Computed values

GGA-PBE run on MgZnO2 (space group C2/m, monoclinic), (100) slab, 12.9 Å thick film finished: electron affinity (EA) = 3.0 eV
PET-OMat-S (machine-learned potential) run on MnFeNi2Pt4 (space group I4/mmm, tetragonal) (remark: doubtful: the cell and its end members may not have kept one structure) finished: mixing enthalpy with respect to Fm-3m MnFeNi6 and Fm-3m MnFePt6 = -40.29 meV per atom